Simulation summary

the gas-phase ligand exchange AlH(CH3)2 + Si2H6 → AlH2(CH3) + CH3SiH2SiH3; CCSD(T)//ωB97X-D3(BJ) (remark: not checked against measurements); enthalpy of the singlet transition state relative to the separated reactants at 298 K: 91.7 kJ mol⁻¹
the gas-phase oxidative addition RhCl(PF3) + CH3CH2I → Rh(C2H5)ClI(PF3); r2SCAN-D4//ωB97X-D3(BJ) (remark: the same calculation in ωB97M-V missed its lab check on activation energies; backside and radical paths weren't searched); activation enthalpy at 298 K relative to the separated reactants on the triplet surface: -33.6 kJ mol⁻¹
the gas-phase reaction SiH3(NEt2) + H2O → SiH3(OH) + HNEt2; r2SCAN-D4//PBE0-D3(BJ) (remark: not checked against measurements; the barrier from the reactants' complex may be much higher); ΔH‡ (298 K), one step, relative to separated reactants: 49.9 kJ mol⁻¹
gas-phase reaction MoO2Br2 + NH3 → MoO2Br(NH2) + HBr; PBE0-D3(BJ) (remark: not checked against measurements; the barrier from the reactants' complex may be much higher); ΔH‡ (298 K), one step, relative to separated reactants: 64.2 kJ mol⁻¹; single-step activation entropy from isolated reactants at T = 298 K, p = 1 bar: -138 J/(mol K)
gas-phase reaction Ta(NEt)Et3 → Ta(NEt)HEt2 + C2H4; ωB97M(2)//ωB97M-V (remark: not checked against measurements; the saddle lies below the separated products); ΔH‡ (298 K), one step: 110.2 kJ mol⁻¹
gas-phase reaction Ca(iPr-amd)2 + H2O → Ca(OH)(iPr-amd) + HiPr-amd, iPr-amd: N,N'-diisopropylacetamidinato; r2SCAN-D4//PBE0-D3(BJ) (remark: not checked against measurements; the saddle lies below the separated products; the reactants first form a complex; the barrier from the reactants' complex may be much higher); ΔH‡ (298 K), one step, relative to separated reactants: -80.7 kJ mol⁻¹
gas-phase reaction Hf(OEt)4 + H2S → Hf(OEt)3(SH) + EtOH; r2SCAN-D4//PBE0-D3(BJ) (remark: not checked against measurements; the saddle lies below the separated products; the barrier from the reactants' complex may be much higher); ΔH‡ (298 K), one step, relative to separated reactants: -4.4 kJ mol⁻¹
exchange reaction NbF5(g) + SiH2Cl2(g) → NbClF4(g) + SiH2ClF(g); PW6B95-D3(BJ)//ωB97X-D3(BJ) (remark: not checked against measurements); enthalpy of the singlet transition state relative to the separated reactants at 298 K: 37.7 kJ mol⁻¹
gas-phase oxidative addition Ir(acac)(cod) + HCl → IrH(acac)(cod)Cl, acac: acetylacetonate, cod: 1,5-cyclooctadiene; PW6B95-D3(BJ)//ωB97X-D3(BJ) (remark: the same calculation in ωB97M-V missed its lab check on activation energies); enthalpy of the singlet transition state relative to the separated reactants at 298 K: 33.5 kJ mol⁻¹
the gas-phase reaction Cu(iPr-amd)2 + H2O → Cu(OH)(iPr-amd) + HiPr-amd, iPr-amd: N,N'-diisopropylacetamidinato; PBE0-D3(BJ)//ωB97M-V (remark: not checked against measurements; the saddle lies below the separated products; the reactants first form a complex; the barrier from the reactants' complex may be much higher); ΔH‡ (298 K), one step, relative to separated reactants: -36.3 kJ mol⁻¹
the gas-phase reaction RuCpEt(CO)2 + H2O → RuCp(OH)(CO)2 + C2H6; ωB97M-V//PBE0-D3(BJ) (remark: not checked against measurements; the barrier from the reactants' complex may be much higher); ΔH‡ (298 K), one step, relative to separated reactants: 219.0 kJ mol⁻¹; one-step Gibbs activation energy at 298 K and 1 bar with respect to the free reactants: 263 kJ mol⁻¹; one-step Gibbs activation energy at 500 K and 1 bar with respect to the free reactants: 294 kJ mol⁻¹; one-step Gibbs activation energy at 700 K and 1 bar with respect to the free reactants: 324 kJ mol⁻¹
gas-phase reaction SiMe(OMe)3 → SiHMe(OMe)2 + HCHO; r2SCAN-D4//PBE0-D3(BJ) (remark: not checked against measurements); ΔH‡ (298 K), one step: 285.0 kJ mol⁻¹
gas-phase formation of CH3SiCl(CH3)SiH3 and SiH3CH3 from SiCl(CH3)3 and Si2H6 by silylation; CCSD(T)//ωB97X-D3(BJ) (remark: not checked against measurements); enthalpy of the singlet transition state relative to the separated reactants at 298 K: 346.1 kJ mol⁻¹
the gas-phase reaction CoCp(CO) + HOSiH2OSiH2OH → CoH(OSiH2OSiH2OH)Cp(CO), second reactant: a molecular model of a pair of neighbouring silanols; surface modeled: silica; PW6B95-D3(BJ)//ωB97X-D3(BJ) (remark: not checked against measurements; a proton relay through the neighboring OH wasn't searched, and can be far lower); activation enthalpy at 298 K relative to the separated reactants on the triplet surface: 104.1 kJ mol⁻¹
the gas-phase protolysis MoCl5 + HN(CH3)2 → Mo(N(CH3)2)Cl4 + HCl; r2SCAN-D4//ωB97X-D3(BJ) (remark: the same calculation in ωB97M-V missed its lab check on activation energies); Δ‡H at 298 K (doublet PES, referenced to separated reactants): 4.6 kJ mol⁻¹
gas-phase reaction MoO2Cl2 + SiH4 → MoO2HCl + SiH3Cl; ωB97M-V//PBE0-D3(BJ) (remark: not checked against measurements); ΔH‡ (298 K), one step, relative to separated reactants: 106.9 kJ mol⁻¹; one-step Gibbs activation energy at 298 K and 1 bar with respect to the free reactants: 148 kJ mol⁻¹; one-step Gibbs activation energy at 500 K and 1 bar with respect to the free reactants: 177 kJ mol⁻¹; one-step Gibbs activation energy at 700 K and 1 bar with respect to the free reactants: 206 kJ mol⁻¹
the gas-phase reaction Ge(OEt)4 + HF → GeF(OEt)3 + EtOH; ωB97M(2)//PBE0-D3(BJ) (remark: not checked against measurements; the barrier from the reactants' complex may be much higher); ΔH‡ (298 K), one step, relative to separated reactants: 25.4 kJ mol⁻¹
gas-phase reaction ZrCl3(NEt2) → ZrHCl3 + EtN=CHMe; CCSD(T)//PBE0-D3(BJ) (remark: not checked against measurements; the saddle lies below the separated products); ΔH‡ (298 K), one step: 170.3 kJ mol⁻¹
gas-phase formation of CH3OSi(OCH3)(SiH3)OCH3 and SiH3OCH3 from Si(OCH3)4 and Si2H6 by silylation; PBE0-D3(BJ)//ωB97X-D3(BJ) (remark: not checked against measurements); enthalpy of the singlet transition state relative to the separated reactants at 298 K: 169.6 kJ mol⁻¹
the gas-phase reaction SnMe3(NiPr2) → SnMe3(NHiPr) + propene; CCSD(T)//PBE0-D3(BJ) (remark: not checked against measurements); ΔH‡ (298 K), one step: 250.3 kJ mol⁻¹
exchange reaction SiCl4(g) + SiH2I2(g) → SiCl3I(g) + SiH2ClI(g); ωB97M-V//ωB97X-D3(BJ) (remark: not checked against measurements); enthalpy of the singlet transition state relative to the separated reactants at 298 K: 183.2 kJ mol⁻¹
the gas-phase reaction BCl2(NHEt) → BHCl2 + HN=CHMe; PBE0-D3(BJ) (remark: not checked against measurements); ΔH‡ (298 K), one step: 235.1 kJ mol⁻¹; molar entropy of activation for one step at 298 K and 1 bar: -9 J/(mol K)
the gas-phase reaction AsH2(OMe) → AsH + MeOH; ωB97M(2)//PBE0-D3(BJ) (remark: not checked against measurements; the products need a change of spin); ΔH‡ (298 K), one step: 213.1 kJ mol⁻¹
the gas-phase reaction InEt2(hmds) + HF → InEtF(hmds) + C2H6, hmds: bis(trimethylsilyl)amido; ωB97M-V//PBE0-D3(BJ) (remark: not checked against measurements; the barrier from the reactants' complex may be much higher); ΔH‡ (298 K), one step, relative to separated reactants: 13.9 kJ mol⁻¹; one-step Gibbs activation energy at 298 K and 1 bar with respect to the free reactants: 59 kJ mol⁻¹; one-step Gibbs activation energy at 500 K and 1 bar with respect to the free reactants: 90 kJ mol⁻¹; one-step Gibbs activation energy at 700 K and 1 bar with respect to the free reactants: 121 kJ mol⁻¹